GdY15O24 (C2), at 600 K by r2SCAN => κL along a in a single 100 nm grain 3.5 W/m-K, lattice thermal conductivity along the b axis within a single 100 nm grain 3.6 W/m-K, c-axis lattice thermal conductivity of a single 100 nm grain 3.6 W/m-K
MnF2 (Pbcn), at 300 K by r2SCAN+U => frequency at 50% cumulative lattice thermal conductivity for 100 nm grains 77 1/cm, frequency at 90% cumulative lattice thermal conductivity for 100 nm grains 235 1/cm
Ba2TeF2 (I4/mmm), at 300 K by r2SCAN+rVV10 => percentage ratio of third-order to harmonic forces under classical thermal sampling 21, percentage contribution of four-phonon processes to the scattering of heat-carrying phonons 12, percentage contribution of tunneling to thermal conductivity 2
SrGe2P2 (R-3m), at 600 K by r2SCAN+rVV10 => Λ_median of heat-carrying phonons 12 nm, κ-weighted median phonon speed 2.3 km s⁻¹, median relaxation time τ of the heat carriers 4.7 ps